Computed values

At the DFT-PBEsol level, Ga2Al3As4P (space group R3m) shows a transverse speed of sound in a polycrystal of 3.209 km/s and an elastic Debye temperature of 377.4 K.
At the SevenNet-0 (machine-learned potential) level, Ti2N (space group Pnnm) (on the lattice of Hf2N) (remark: without LO-TO splitting) shows a highest zone-center phonon of 347 cm-1.
According to DFT-HSE06, Rh3CoGa2 (space group P2/m) has a magnetic moment of 0.50 μB/atom.
At the DFT-r2SCAN level, In2SnBi2 (space group C2/m) shows a lowest optical phonon at the zone centre (negative if imaginary) of 17.03 cm⁻¹.